DFT results

We ran r2SCAN+rVV10 on a surface Ga atom (bonded to 3 N, and to O of the adsorbate; 0.1 Å below the adsorbate-free surface's top heavy atom) beside intact adsorbed hexafluoroacetylacetone (enol) on pristine GaN (10-10) facet (θ = 1.01 nm⁻²) (remark: at best metastable, as a reacted form is lower) and found that its shortest Ga–N bond is 1.86 Å, its longest Ga–N bond length is 1.93 Å and its d(Ga–O_ads) is 1.96 Å.